Simulation summary

We ran PBE0 on tetragonal SnGeSi5C [I-4, tetragonal] and found that its calculated Eg is 1.68 eV.
We ran BLYP on hexagonal SrPdP [P-6m2, hexagonal] and found that its calculated Eg is 0.00 eV.